Computed values

1. BaCdSbCl (P4/nmm): r2SCAN + SOC bandgap (r2SCAN, SOC included) 0.00 eV